* ZrTi2 intermetallic (Cmcm, #63): r²SCAN imaginary part of the interband dielectric function at 3 eV 16, imaginary part of the interband dielectric function at 5 eV 7.9
* calcium palladium zinc antimonide (CaPd4ZnSb2) (R-3m, #166): r²SCAN imaginary part of the interband dielectric function at 3 eV 8.8, imaginary part of the interband dielectric function at 5 eV 6.2
* WPd6Cu intermetallic (P4/mmm, #123): r²SCAN imaginary part of the interband dielectric function at 0.5 eV 36, imaginary part of the interband dielectric function at 0.75 eV 46, imaginary part of the interband dielectric function at 1 eV 55, imaginary part of the interband dielectric function at 1.25 eV 60, imaginary part of the interband dielectric function at 1.5 eV 48, imaginary part of the interband dielectric function at 2 eV 47
* La2SbO (P4/nmm): r²SCAN+rVV10 imaginary part of the interband dielectric function at 3 eV 9.2, imaginary part of the interband dielectric function at 5 eV 6.3
* Hf4Ru5Ga (P4/mmm): r²SCAN imaginary part of the interband dielectric function at 3 eV 21, imaginary part of the interband dielectric function at 5 eV 13
* lanthanum gold silicide (La3Au4Si2) (C2/m, #12): r²SCAN imaginary part of the interband dielectric function at 3 eV 8.2, imaginary part of the interband dielectric function at 5 eV 9.6
* MgRhCu2 intermetallic (I-4m2, #119): r²SCAN imaginary part of the interband dielectric function at 0.5 eV 38, imaginary part of the interband dielectric function at 0.75 eV 24, imaginary part of the interband dielectric function at 1 eV 23, imaginary part of the interband dielectric function at 1.25 eV 20, imaginary part of the interband dielectric function at 1.5 eV 21, imaginary part of the interband dielectric function at 2 eV 18
* Y10RuAl3 intermetallic (P6_3/mmc, #194): r²SCAN imaginary part of the interband dielectric function at 0.5 eV 63, imaginary part of the interband dielectric function at 0.75 eV 45, imaginary part of the interband dielectric function at 1 eV 37, imaginary part of the interband dielectric function at 1.25 eV 26, imaginary part of the interband dielectric function at 1.5 eV 24, imaginary part of the interband dielectric function at 2 eV 20
* V2MnFe intermetallic (P4/mmm, #123): r²SCAN imaginary part of the interband dielectric function at 3 eV 20, imaginary part of the interband dielectric function at 5 eV 9.8
* cobalt zinc germanide (Co4ZnGe6) (I-42m, #121): r²SCAN imaginary part of the interband dielectric function at 3 eV 18, imaginary part of the interband dielectric function at 5 eV 14
* CuSn4 intermetallic (I4/mmm, #139): r²SCAN imaginary part of the interband dielectric function at 0.5 eV 109, imaginary part of the interband dielectric function at 0.75 eV 64, imaginary part of the interband dielectric function at 1 eV 53, imaginary part of the interband dielectric function at 1.25 eV 37, imaginary part of the interband dielectric function at 1.5 eV 26, imaginary part of the interband dielectric function at 2 eV 14
* La2Cu3Zn6 (P-62m): r²SCAN imaginary part of the interband dielectric function at 0.5 eV 96, imaginary part of the interband dielectric function at 0.75 eV 60, imaginary part of the interband dielectric function at 1 eV 47, imaginary part of the interband dielectric function at 1.25 eV 53, imaginary part of the interband dielectric function at 1.5 eV 31, imaginary part of the interband dielectric function at 2 eV 16
* Mg4Ga2Al5 intermetallic (P2/m, #10): r²SCAN imaginary part of the interband dielectric function at 3 eV 9.1, imaginary part of the interband dielectric function at 5 eV 1.9
* Sc2ZnGa2 intermetallic (P4/mbm, #127): r²SCAN imaginary part of the interband dielectric function at 3 eV 10, imaginary part of the interband dielectric function at 5 eV 12
* silver hafnium fluoride (Ag3HfF8) (Pm-3m, #221): r²SCAN imaginary part of the interband dielectric function at 0.5 eV 2.3, imaginary part of the interband dielectric function at 0.75 eV 0.60, imaginary part of the interband dielectric function at 1 eV 0.03, imaginary part of the interband dielectric function at 1.25 eV 0.13, imaginary part of the interband dielectric function at 1.5 eV 0.05, imaginary part of the interband dielectric function at 2 eV 0.00
* tantalum cobalt germanide (TaCoGe) (Pnma, #62): r²SCAN imaginary part of the interband dielectric function at 3 eV 16, imaginary part of the interband dielectric function at 5 eV 11
* TiPd2Pt3 (Cmmm): r²SCAN imaginary part of the interband dielectric function at 3 eV 22, imaginary part of the interband dielectric function at 5 eV 5.5
* Ba3Ag3Zn8 intermetallic (Immm, #71): r²SCAN imaginary part of the interband dielectric function at 3 eV 9.0, imaginary part of the interband dielectric function at 5 eV 4.0
* iridium niobium sulfide (IrNb4S8) (P6_3/mmc, #194): r²SCAN imaginary part of the interband dielectric function at 3 eV 11, imaginary part of the interband dielectric function at 5 eV 11
* Sc2PdAl8 (P4/mmm): r²SCAN imaginary part of the interband dielectric function at 0.5 eV 22, imaginary part of the interband dielectric function at 0.75 eV 18, imaginary part of the interband dielectric function at 1 eV 23, imaginary part of the interband dielectric function at 1.25 eV 27, imaginary part of the interband dielectric function at 1.5 eV 27, imaginary part of the interband dielectric function at 2 eV 28
* β-PaH3 (Pm-3n): r²SCAN imaginary part of the interband dielectric function at 3 eV 7.4, imaginary part of the interband dielectric function at 5 eV 8.7
* MgAu5 (P-62m): r²SCAN imaginary part of the interband dielectric function at 3 eV 5.8, imaginary part of the interband dielectric function at 5 eV 4.7
* palladium indium phosphide (Pd6In2P) (P-62m, #189): r²SCAN imaginary part of the interband dielectric function at 3 eV 9.0, imaginary part of the interband dielectric function at 5 eV 6.3
* nickel rhodium arsenide (Ni3RhAs8) (P2/m, #10): r²SCAN imaginary part of the interband dielectric function at 3 eV 24, imaginary part of the interband dielectric function at 5 eV 8.8